Calculated properties

According to transition-state theory with Eckart tunneling on PW6B95-D3(BJ)//ωB97X-D3(BJ), the gas-phase reaction Hf(CH3O)(MeCp)2(CH3) + SiH(NH2)3 → HfH(MeCp)2(CH3) + Si(NH2)3(OCH3) (second reactant: a molecular model of a hydride on nitride; surface modeled: silicon nitride) (remark: not checked against measurements; part of the path wasn't followed, so the barrier may be higher) has a log10 of the rate constant in cm³ molecule⁻¹ s⁻¹ (100 °C, high-pressure limit) of -18.5, a log10 of the rate constant in cm³ molecule⁻¹ s⁻¹ (200 °C, high-pressure limit) of -18.1, a log10 of the rate constant in cm³ molecule⁻¹ s⁻¹ (300 °C, high-pressure limit) of -17.9 and a log10 of the rate constant in cm³ molecule⁻¹ s⁻¹ (400 °C, high-pressure limit) of -17.7.
At the HSE06 + one-dimensional multiphonon theory level, a B_C-V_C pair in 4H-SiC (kk configuration on C sites, total magnetic moment 1 μ_B for q = 0 and 0 μ_B for q = -1) (remark: from an extrapolated curve; other routes probably dominate; such values missed their lab check badly, and real capture can be far faster) shows a direct multiphonon capture cross-section at 300 K (hole capture at charge -1) of 2e-19 cm², a direct multiphonon capture cross-section at 150 K (hole capture at charge -1) of 1.3e-19 cm², a direct multiphonon capture cross-section at 450 K (hole capture at charge -1) of 5.2e-19 cm², a direct multiphonon capture coefficient at 300 K (hole capture at charge -1) of 1.8e-12 cm³/s and an activation energy of the capture cross-section near 300 K (hole capture at charge -1) of 0.04 eV.
According to HSE06-D3(BJ)//r2SCAN+rVV10, the etch step (*Si)Ge(OH)3 + H2O(g) + H2O(g) → *SiH + Ge(OH)4(g) + H2O(g) (H2O breaking the last Ge-Si back bond, with a second H2O as the proton's relay; once the site has reacted with 2 H2O) on H-terminated Si0.5Ge0.5(100)-(2×1) with one H per dimer atom (at the Ge atom initially coordinated to three O at 1.78, 1.79 and 1.80 Å and one Si at 2.39 Å, breaking the 2.39 Å bond, 1.22 nm² supercell) (remark: its k-points omit Γ, so the gap may be too wide; may include the relief of strain in an etched pit; one random arrangement of the alloy) has a calculated gap of the thin slab with its surface states (after the step, with any gaseous product gone) of 2.20 eV, a highest occupied level of the slab (after the step, with any gaseous product gone, relative to vacuum) of -5.28 eV and a lowest unoccupied level of the slab (after the step, with any gaseous product gone, relative to vacuum) of -3.08 eV.
According to RPBE, a single Au adatom on Ni(111) under 1.5% of biaxial tension has a distance to the nearest Ni atom (at its lowest site) of 2.57 Å, a height above the clean surface's outermost atom (at its lowest site) of 2.09 Å, a Bader charge (at its lowest site) of -0.29 e, a magnitude of its Hirshfeld spin moment (at its lowest site) of 0.06 μB and an energy in the hcp hollow less that in the fcc hollow of 0.030 eV.
At the r2SCAN on r2SCAN+rVV10 geometries level, a surface O atom (bonded to H and 2 Al, and to Al of the adsorbate; 0.1 Å above the adsorbate-free surface's top heavy atom) beside the adsorbed product of the step O-H* + O-AlMe2* → (O)2AlMe* + CH4 (earlier: AlMe3 monomer binds at O-H and loses Me as CH4) on hydroxyl-terminated α-Al2O3(0001) at a bridging OH coverage of 15.3 nm⁻² (surface coverage 0.73 nm⁻²) (remark: the product may have lower forms) shows a Bader charge of O (ground state) of -1.51 e and a Bader charge of O (with the core hole, counting its charge) of -0.94 e.
At the r2SCAN+rVV10 level, the band of the wag of NH2 bonded to two Hf (2 modes per cell) at the reacting site after the step N-H* + HfCl4 → N-HfCl3* + HCl on aminated m-HfO2(001) (bridging NH2: 3.8 nm⁻², bridging OH: 3.8 nm⁻²) (1.1 nm² per periodic cell) (remark: such values missed their lab check in r2SCAN+rVV10; the product may have lower forms) shows a harmonic wavenumber of the band's lowest mode of 796 cm-1, a harmonic wavenumber of the band's highest mode of 805 cm-1, a harmonic wavenumber (as seen by a field normal to the surface) of 805 cm-1 and a harmonic wavenumber (as seen by a field parallel to the surface) of 798 cm-1.
At the one-shot HSE06 on r2SCAN+rVV10 orbitals and geometries level, a free-standing rutile (P42/mnm) TiO2(101) slab with 6 cation layers (2×1 cell with per-face substitution 1 × (3 O ⟶ 2 N), 50 Å² cell area) (remark: this method missed its lab check; the k-mesh can miss a band edge) shows an ionisation energy (from the bulk band edge, mean of both faces) of 8.09 eV.
According to RPBE//r2SCAN+rVV10, the etch step (*Ge)2GeH2 → the surface without it + GeH2(g) (GeH2 leaving; once the site has reacted with 1 H2) on germanium (100) surface in the 2×1 reconstruction with one hydrogen atom at each end of every dimer (A_cell = 1.28 nm²) (remark: r2SCAN+rVV10 missed its lab check on barriers; a lower path may exist; no saddle was found) has an activation barrier of 2.68 eV.
According to r2SCAN+rVV10, the ligand transfer F* + B(CH3)3 → CH3* + BF(CH3)2, which hands CH3 to a top Al atom (originally bonded to 5 F) on α-AlF3(01-12) at its fivefold site (1.92 nm² cell) has a zero-point correction to the activation barrier (from the adsorbed state) of -0.03 eV, a zero-point correction to the transition-state energy (relative to the separated reactants) of 0.00 eV, a zero-point correction to the adsorption energy before reaction of 0.03 eV and a zero-point correction to the reaction energy (from the separated reactants to the separated products) of -0.01 eV.
According to DFT-HSE06, V_O–H complex near the a-HfO2/a-Al2O3 interface (1.9 angstroms inside the Al2O3 (amorphous) from interface 1) (remark: one site in one model; shallow levels aren't counted; the passivant doesn't stay bonded at the defect) has a stable charge with the Fermi level at the VBM of amorphous HfO2 of 3 e and a stable charge with the Fermi level at the CBM of amorphous HfO2 of 1 e.
According to G0W0@ωB97X-D3(BJ)//ωB97X-D3(BJ), gaseous AcOtBu (name: tert-butyl acetate) has a binding energy of occupied level 1 (counted from the highest, with levels of like energy grouped) of 10.3 eV, a binding energy of occupied level 2 (counted from the highest, with levels of like energy grouped) of 11.0 eV, a binding energy of occupied level 3 (counted from the highest, with levels of like energy grouped) of 12.0 eV, a binding energy of occupied level 4 (counted from the highest, with levels of like energy grouped) of 12.5 eV, a binding energy of occupied level 5 (counted from the highest, with levels of like energy grouped) of 12.7 eV and a binding energy of occupied level 6 (counted from the highest, with levels of like energy grouped) of 13.4 eV.
According to DLPNO-CCSD(T)/CBS//B3LYP-D4 plus ωB97M-V/SMD solvation, the aqueous cleavage of the Si-H bond of Si(SiH3)2(OH)-H (a cluster model of silicon) by HF with H3O⁺ (3 further explicit waters, etchant at 1 mol/L, its parts already together, associative path) (remark: this method missed its lab check) has a Gibbs energy of the reactant complex relative to the separated reactants (25 °C) of 25.8 kJ/mol, a Gibbs energy of the first transition state relative to the separated reactants (Si-F forms and 2 H transfers, 25 °C) of 45.1 kJ/mol, a Gibbs energy of the intermediate relative to the separated reactants (adduct, 25 °C) of 15.7 kJ/mol, a Gibbs energy of the second transition state relative to the separated reactants (Si-H breaks and 2 H transfers, 25 °C) of 74.6 kJ/mol and a Gibbs energy of the product complex relative to the separated reactants (25 °C) of -73.1 kJ/mol.